{"formula": "amorphous GaZnO_x (Ga/Zn = 1/2)", "case": "O atom (bonded to 1 Ga and 3 Zn; 3.15 Å from the defect) at an O vacancy (charge 0; the missing O was bonded to 2 Ga and 1 Zn; nearest metals Ga at 1.6 Å, Ga at 1.6 Å, Zn at 2.9 Å, Zn at 3.4 Å and Zn at 3.4 Å)", "xc": "r2SCAN", "remark": "not checked against measurements; a learned potential made the glass; includes a lasting rearrangement of the glass; with the core hole its sign may differ", "initial-state O 1s binding-energy shift (relative to its element's mean in the defect-free film) [eV]": 0.50, "initial-state O 1s binding-energy shift (relative to the same atom without the defect) [eV]": -0.17}
{"formula": "dissociation of adsorbed CH₂CHCH into adsorbed CHCHCH and an adsorbed H atom on Si-terminated MnP-type RhSi(011) (axes b < a < c)", "xc": "harmonic transition-state theory on optB88-vdW//rev-vdW-DF2", "remark": "the same calculation in rev-vdW-DF2 missed its lab check on barriers", "log10 of the forward rate constant in s⁻¹ (200 °C)": 6.3, "log10 of the forward rate constant in s⁻¹ (300 °C)": 7.5, "log10 of the forward rate constant in s⁻¹ (400 °C)": 8.3, "log10 of the backward rate constant in s⁻¹ (300 °C, per site at unit coverages)": 8.1}
{"formula": "gas-phase reaction Zn(SiH3)Cl → ZnCl + SiH3", "xc": "a collision-limit estimate on ωB97M-V//PBE0-D3(BJ)", "remark": "not checked against measurements", "log10 of an upper bound on the high-pressure rate constant in s⁻¹ (200 °C)": -15.7, "log10 of an upper bound on the high-pressure rate constant in s⁻¹ (300 °C)": -9.8, "log10 of an upper bound on the high-pressure rate constant in s⁻¹ (400 °C)": -5.7}
{"formula": "rhombohedral aluminum fluoride", "case": "Si substituting for F, with the pure elements as reservoirs", "xc": "HSE06", "remark": "not checked against measurements", "formation energy with Fermi level in mid gap [eV]": 9.42, "most stable charge with Fermi level in mid gap [e]": 1, "formation energy with Fermi level at valence band top (charge +3) [eV]": -5.64, "formation energy with Fermi level at valence band top (charge +2) [eV]": -0.86, "formation energy with Fermi level at valence band top (charge +1) [eV]": 4.15, "formation energy with Fermi level at valence band top (charge 0) [eV]": 11.33}